Computed values

We ran DFT-PBEsol on Mn$_{6}$FeNi$_{7}$ (P4/mmm, #123) and found that its net magnetization is 2.1 μB per atom. Measurements on Ni3Mn (Pm-3m) find a saturation moment per atom of 1.1 μB (Cu3Au type, 0 K, ordered state). When Cu3Au-type Ni$_{3}$Mn is calculated with PBE+D2, the net magnetization is 1.2 μB per atom. We ran DFT (LDA) on W$_{2}$V$_{2}$Se$_{3}$Te$_{5}$ (P3m1, #156) and found that its net magnetization is 0.1 μB per atom. We ran DFT-PBEsol on SrEuTi$_{2}$O$_{6}$ (Fm$\bar{3}$m, #225) and found that its net magnetization is 0.7 μB per atom.